Simulation summary

1. CaNi (R-3m): r²SCAN+rVV10 log moment slope with log volume 6.54, hydrostatic bulk modulus 33.5 GPa
2. Y3Ga3Si (Imm2, #44): DFT-r2SCAN log moment slope with log volume -1.27, hydrostatic bulk modulus 78.8 GPa
3. Zr5Fe (C2/m, #12): DFT-r2SCAN log moment slope with log volume 1.89, hydrostatic bulk modulus 95.4 GPa
4. CoVTe2 (P21/c): r²SCAN+rVV10 log moment slope with log volume 0.77, hydrostatic bulk modulus 27.4 GPa